First-principles data

When tetragonal K3O4F (I4/mmm) is calculated with r2SCAN, the density is 2.414 g/cm³, the mean distance to the nearest neighbour is 1.965 Å, the lattice constant a is 3.827 Å, the lattice constant c is 18.82 Å and the mean distance from the K site to its first shell of neighbours is 2.762 Å.

We ran HSE06 on TaMoCo6 (P4/mmm) (remark: doubtful: it includes the strain energy of another functional's geometry) and found that its energy of formation is 0.43 eV per atom.

When trigonal V3TiC2P2 (P3m1) is calculated with HSE03+SOC, the computed band gap is 0.00 eV.

We ran GFN1-xTB (tight binding) on cubic Ag4I3Cl (Pm-3m) and found that its bulk modulus is 55 GPa.